Computed values

formula, symmetry, theory, remark, top zone-centre optical mode [cm^-1]
BaZrSn2O6, #99, MACE-MPA-0 (machine-learned potential), without LO-TO splitting, 664
Mn4GaSi3, #146, SevenNet-l3i5 (machine-learned potential), without LO-TO splitting, 391
Cd4Mg4Se7Te, #25, PET-OMat-S (machine-learned potential), without LO-TO splitting, 299
Ti2Mn4Al3, #164, PET-OMat-S (machine-learned potential), without LO-TO splitting, 377
LiZrPd2, #194, PET-OMAD-S (machine-learned potential), without LO-TO splitting, 455
Xe (xenon), #194, PET-OMat-S+D3(BJ) (machine-learned potential), without LO-TO splitting, 34
Cd5SSeTe3, #160, MACE-MPA-0 (machine-learned potential), without LO-TO splitting, 243
CuSnBi, #215, GGA-PBEsol, without LO-TO splitting, 145
C10H8N2S, P-1, r2SCAN+D3(BJ), without LO-TO splitting, 3217
Al4W5, I4/mmm, EAM (force field), doubtful: it relaxed to a cell whose proportions differ from the given one's by over 8%; without LO-TO splitting, 291
Y2S2Se, R-3m, r2SCAN+D3(BJ), without LO-TO splitting, 292
PbGe4S2Te3, Cm, SevenNet-l3i5 (machine-learned potential), without LO-TO splitting, 249